Calculated properties

Q: What does r2SCAN meta-GGA give for Ni5CuSb2 in I4/mmm?
A: The saturation magnetic polarisation Js is 0.13 T and the spin polarization at the Fermi level is -25 %.

Task: estimate the r2SCAN meta-GGA result for Ba₄Sr₃ in No. 139.
Answer: saturation magnetic polarisation Js 0.007 T and spin polarization at the Fermi level 25 %

Task: estimate the r2SCAN meta-GGA result for Sr₄RhH₇ in No. 12.
Answer: saturation magnetic polarisation Js 0.045 T and spin polarization at the Fermi level 18 %

Q: What does r2SCAN meta-GGA give for Sc₄CuGa₃ in No. 25?
A: The saturation magnetic polarisation Js is 0.079 T and the spin polarization at the Fermi level is 18 %.